{"formula": "Zr₃SnSTe₇", "sg": "P3m1", "case": "biaxial ε∥ = -2.4%, (0001) plane", "xc": "r2SCAN+rVV10", "remark": "without LO-TO splitting", "highest zone-center phonon [cm⁻¹]": 283}